| Compound | Symmetry | Case | Theory | Remark | Result |
|---|---|---|---|---|---|
| Sr$_{2}$LaCu | P4mm | - | HSE06 hybrid DFT | - | volume 39 Å³ per atom |
| SrMgAgAl$_{2}$ | Imm2 | - | MS0 | doubtful: it includes the strain energy of another functional's geometry | formation energy -0.3 eV per atom |
| ZrV$_{3}$ | Fm$\bar{3}$m | at the lattice parameters of TiV$_{3}$ | r2SCAN+SOC | - | density of states within about 0.2 eV of the Fermi level 1.426 states/eV per atom; mean Fermi velocity 3.795 10⁵ m/s |
| BaCaNi | P2$_{1}$/m | uniaxially strained by +2% along [100], zero transverse strain | r2SCAN meta-GGA | - | mean distance to the nearest neighbour 2.809 Å; shortest distance from Ni to its first shell of neighbours 2.418 Å; longest distance from Ni to its first shell of neighbours 2.418 Å |
| Ga$_{2}$AlPAs$_{2}$ | P3m1 | P = 8 GPa | HSE06 hybrid DFT | - | volume 20 Å³ per atom |
| K2HfWO6 | Fm-3m | - | WC | doubtful | electron effective mass 0.46 electron masses |
| BeHgS$_{2}$ | Pmc2$_{1}$ | - | optPBE-vdW | - | volume 20 Å³ per atom |
| ScAlSi | P$\bar{6}$2m | - | r2SCAN meta-GGA | - | formation energy -0.6 eV per atom |
| In$_{2}$GeS | R$\bar{3}$m | - | DFT (PBEsol) | - | density of states within about 0.2 eV of the Fermi level 0.410 states/eV per atom; mean Fermi velocity 8.401 10⁵ m/s |
| IrPtCuAl | Pmmm | - | RPA@r2SCAN | - | formation energy -0.5 eV per atom |
| BaO$_{3}$ | Aea2 | P = 5 GPa | PBE0+SOC | - | lowest optical phonon at the zone centre (negative if imaginary) 24.83 cm⁻¹ |
| HfZr3O | Pm-3m | - | BEEF-vdW | - | volume 19 Å³ per atom |
| Y$_{2}$Cu$_{2}$In | Immm | at the lattice parameters of Y$_{2}$Ir$_{2}$In | optB86b-vdW | - | calculated band gap 0.0 eV |
| Cu$_{2}$HgGeS$_{2}$Te$_{2}$ | C2 | - | DFT (PBEsol) | - | bulk modulus 64 GPa |
| CuSnAsTe | R3m | - | DFT (PBEsol) | - | bulk modulus 58 GPa |
| GaAl2N3 | Cmc21 | - | DFT (PBEsol) | - | transverse speed of sound in a polycrystal 5.202 km/s; elastic Debye temperature 779.3 K |